DFT results

PW91 predicts that a 2D sheet of GaTe has an IP of 5.36 eV.